First-principles data

Task: estimate the PET-OMat-S (machine-learned potential) result for Al4PN2Sb [Pmm2, #25].
Answer: formation enthalpy -0.56 eV atom⁻¹

Task: estimate the DFT (PBEsol) result for Cs2AuPBr6 [P4/mmm, #123].
Answer: computed band-gap energy 0.00 eV

Task: estimate the r2SCAN meta-GGA result for La2ScAlO6 [P4/mmm, #123].
Answer: a-axis lattice constant 3.950 angstrom, c lattice constant 7.762 angstrom, crystal density 6.113 g cm⁻³ and mean NN distance 2.075 angstrom

Task: estimate the DFT-LDA result for ScAl3O6 [R-3, #148].
Answer: cell volume per atom 9.5 Å³ per atom

Q: What does SevenNet-0 (machine-learned potential) give for Cs2O6IBr [Cm, #8] (-3% biaxial strain in the (001) plane)?
A: The strain energy is 2.884 meV/atom and the average in-plane stress (tensile positive) is -0.751 GPa.

Q: What does DFT (PBEsol) give for TlPbCl2Br [Pmma] (at 3 GPa)?
A: The computed band-gap energy is 1.57 eV.

Q: What does DFT (PBEsol) give for PtCo2Ni [P3m1, #156] (-1.6% uniaxial strain along [1-100])?
A: The a-axis lattice constant is 2.569 angstrom, the c lattice constant is 8.164 angstrom, the crystal density is 13.08 g cm⁻³, the mean NN distance is 2.447 angstrom, the shortest Ni–neighbor distance in the first coordination shell is 2.429 angstrom and the longest Ni–neighbour distance in the first coordination sphere is 2.661 angstrom.

Task: estimate the DFT (PBE) result for MnFePtNi5 [P4/mmm, #123].
Answer: D(E) averaged from about 0.2 eV below to about 0.2 eV above EF 0.747 states/eV per atom, spin polarization near EF -33.80 % and maximum atom-resolved spin moment 3.235 Bohr magnetons

Q: What does LDA (VWN) give for Al2GaAs3 [I-4m2, #119] (+3% biaxial strain in the (110) plane)?
A: The computed minimum vertical band gap is 0.892 eV.

Task: estimate the PBE+U result for NaZnCoF6 [P4_2nm, #102].
Answer: formation enthalpy -2.54 eV atom⁻¹

Q: What does r2SCAN+D3(BJ) give for TaMo3S8 [Imm2, #44] (-2.25% biaxial strain in the (010) plane, other dimensions held)?
A: The mean NN distance is 2.396 angstrom, the shortest Ta–neighbor distance in the first coordination shell is 2.416 angstrom and the longest Ta–neighbour distance in the first coordination sphere is 2.425 angstrom.

Q: What does HSE06 hybrid DFT give for ScGa2BN4 [Pm, #6]?
A: The computed minimum vertical band gap is 3.409 eV.

Task: estimate the GFN1-xTB (tight binding) result for Pt5S4 [P2_1/c, #14] (remark: without LO-TO splitting).
Answer: highest optical phonon frequency at Γ 315 cm-1

Task: estimate the DFT-LDA result for MoV3O8 [Cm, #8].
Answer: D(E) averaged from about 0.4 eV below to about 0.4 eV above EF 0.419 states/eV per atom

Task: estimate the r2SCAN meta-GGA result for Mg2Cd6S3Se5 [Cm, #8].
Answer: shortest S–neighbor distance in the first coordination shell 2.440 angstrom and longest S–neighbour distance in the first coordination sphere 2.577 angstrom

Experiment gives FeAs (westerveldite, Pnma) a formation enthalpy of -43.51 kJ/mol (298.15 K).
Task: estimate the vdW-DF2 result for FeAs [P63/mmc] (remark: doubtful).
Answer: formation enthalpy 0.15 eV atom⁻¹

Q: What does DFT (PBEsol) give for an atomically thin sheet of HfZrS2Se2 (+1.5% biaxial strain in its plane)?
A: The ionization energy is 6.01 eV.

Q: What does DFT (PBE) give for Ca3PbF8 [Cmmm, #65]?
A: The electron effective mass m* is 1.25 m_e.

Q: What does r2SCAN meta-GGA give for CuBiO2 [Immm, #71] (-2.25% biaxial strain in the (010) plane)?
A: The cell volume per atom is 16.0 Å³ per atom.

Q: What does optB88-vdW give for ordered CdSe0.5Te0.5 [P-4m2, #115] (+2% biaxial strain in the (001) plane)?
A: The cell volume per atom is 33.4 Å³ per atom.

Q: What does r2SCAN meta-GGA give for Y5AlN6 [P-6m2, #187] (remark: doubtful: it includes the strain energy of another functional's geometry)?
A: The formation enthalpy is -1.70 eV atom⁻¹.

Task: estimate the DFT (PBEsol) result for W2Cr [P-3m1, #164] (remark: doubtful).
Answer: average electron speed at the Fermi level 4.955 10⁵ m/s

Q: What does SCAN give for LiCl [P6_3/mmc, #194]?
A: The relative energy (rocksalt phase = 0) is 115.7 meV/atom.

Task: estimate the DFT (PBE) result for Pt4ZrSe10 [P-3m1, #164].
Answer: D(E) averaged from about 0.4 eV below to about 0.4 eV above EF 0.216 states/eV per atom